rVV10 predicts that CaN2Cl2 (space group C2/m) (+1.6% biaxial strain in the (001) plane) has a lowest optical phonon at the zone centre (negative if imaginary) of 38.11 cm⁻¹. DFT (PBEsol) gives Rh₂Au₃ intermetallic (space group I4/mmm, No. 139) an elastic constant C13 of 187.8 GPa, an elastic constant C33 of 235.6 GPa, an elastic constant C44 of 76.89 GPa, a largest spin moment on one atom of 0.480 μB, a Poisson's ratio (Hill average) of 0.383 and a longitudinal speed of sound in a polycrystal of 4.054 km/s. PET-MAD-S 1.6 (machine-learned potential) predicts that the hafnium zirconium nitride HfZr₅N₆ (space group P6̄m2, No. 187) has a bulk modulus of 238 GPa. HSE06 hybrid DFT gives CsCl-type ZrCo (remark: not the ground state) a net magnetic moment of 0.50 μB per atom. DFT (PBEsol) predicts that InAl₂P₂N (space group Imm2, No. 44) has a formation energy of -0.53 eV per atom. DFT (PBEsol) predicts that the tin arsenide SnAs (space group P6₃/mmc, No. 194) (lattice parameters set to AlAs values) has a mean distance to the nearest neighbour of 2.624 Å and a mean distance from the Sn site to its 6 nearest neighbours of 2.624 Å. MACE-MPA-0 (machine-learned potential) gives HfPtGa intermetallic (space group P6₃/mmc, No. 194) an elastic constant C44 of 39.99 GPa, a Poisson's ratio (Hill average) of 0.344, a longitudinal speed of sound in a polycrystal of 3.998 km/s, a transverse speed of sound in a polycrystal of 1.950 km/s and an elastic Debye temperature of 252.9 K. DFT (PBEsol) predicts that BaSrCdAs2 (space group Cmc21) has a transverse speed of sound in a polycrystal of 2.147 km/s and an elastic Debye temperature of 229.8 K. rVV10 gives PdGeS₄ (space group P2/m, No. 10) a lowest optical phonon at the zone centre (negative if imaginary) of 117.4 cm⁻¹. vdW-DF2 gives BeCuAgGeTe₄ (space group I4̄, No. 82) a density of states within about 0.4 eV of the Fermi level of 0.527 states/eV per atom. r2SCAN-L gives Hf₂Si₂TeSe (space group P4mm, No. 99) a volume of 20.8 Å³ per atom. DFT (PBEsol) predicts that CaSe2 (space group C2/m) has a volume of 28.7 Å³ per atom. r2SCAN meta-GGA predicts that CGeSi₆ (space group R3m, No. 160) has a volume of 17.6 Å³ per atom. GAM predicts that VWRhPt intermetallic (space group Pmmm, No. 47) (+1.5% shear deformation between [100] and [001]) has a calculated band gap of 0.00 eV. r2SCAN meta-GGA predicts that Cd₄ZnSTe₄ (space group Cm, No. 8) has a lattice constant a of 14.81 Å, a lattice constant b of 4.476 Å, a lattice constant c of 10.93 Å, a density of 5.561 g/cm³, a mean distance to the nearest neighbour of 2.649 Å and a β of the conventional cell of 119.3 °. DFT (PBEsol) gives Ni₂In₃Sn intermetallic (space group Fmm2, No. 42) a volume of 18.1 Å³ per atom. DFT-LDA gives InGaPSb (space group Cc, No. 9) a formation energy of -0.20 eV per atom. Hartree-Fock predicts that CdZn₇S₇Se (space group P3m1, No. 156) has a volume of 22.9 Å³ per atom. HSE06 hybrid DFT predicts that Ag₂SiTe₃ (space group Imm2, No. 44) has a calculated band gap of 0.00 eV. BEEF-vdW gives ZrTeHCl (space group R3m, No. 160) (remark: without LO-TO splitting) a highest zone-center phonon frequency of 1094 cm⁻¹. MACE-MPA-0 (machine-learned potential) predicts that MnRh₂Ga intermetallic (space group Fm3̄m, No. 225) (-0.75% [001] uniaxial strain) (remark: without LO-TO splitting) has a highest zone-center phonon frequency of 209 cm⁻¹. r2SCAN meta-GGA gives the magnesium zinc sulfide MgZn₂S₃ (space group P3m1, No. 156) (+1% biaxial (0001) strain at constant perpendicular cell length) a calculated band gap of 2.84 eV. HSE06 hybrid DFT predicts that In₃TeIS (space group P3m1, No. 156) has a density of states within about 0.2 eV of the Fermi level of 0.203 states/eV per atom. r2SCAN meta-GGA gives CaAuSi (space group P4/nmm) a resistivity times mean free path, ρλ (along c) of 32.33 10⁻¹⁶ Ω m². r2SCAN+D3(BJ) gives the lithium ruthenium fluoride LiRuF₆ (space group P312, No. 149) (ε_biax = +2% in the (112̄0) plane) a largest spin moment on one atom of 1.832 μB, an energy relative to the unstrained cell of 2.105 meV/atom and a mean in-plane stress, positive in tension of 1.403 GPa. HSE06@PBE predicts that RuP4 (space group P21/c) (on the lattice of CdP4) has a calculated smallest direct gap of 1.427 eV. In the lab, unstrained RuP4 (r, CdP4 type, P21/c) shows a band gap of 0.38 eV (powder, 300 to 500 K, thermal gap, twice the resistivity activation energy, resistivity vs temperature). DFT (PBEsol) gives TiMo₃Si₂C₆ (space group P3m1, No. 156) a lowest optical phonon at the zone centre (negative if imaginary) of 44.35 cm⁻¹. HSE06 hybrid DFT predicts that ScPtAg intermetallic (space group I4mm, No. 107) has a formation energy of -0.82 eV per atom. r2SCAN+D4 gives AgPO₃ (space group C2/m, No. 12) a mean electron effective mass of 0.45 electron masses. r2SCAN+D3(BJ) gives TaSbO5 (space group P4/n) a formation energy of -2.15 eV per atom. PET-OMat-S (machine-learned potential) predicts that Cs2LiIrBr6 (space group P-3m1) (remark: without LO-TO splitting) has a highest zone-center phonon frequency of 243 cm⁻¹. r2SCAN meta-GGA predicts that HfTaCd intermetallic (space group P4/nmm, No. 129) has a resistivity at 300 K of 39.0 μΩ cm.